Computed values

At the GGA-PBEsol level, interstitial F at the asymmetric 52.2° grain boundary (3 -4 0)/(2 -11 10) (Σ75) in bcc Mo (site ranked 92 of 129 from the most stable by a learned potential, 0.67 solute atoms per nm²) (remark: not checked against measurements) shows a ΔE_seg (reference: solute at its most stable site in bulk Mo, negative = favourable) of -0.75 eV.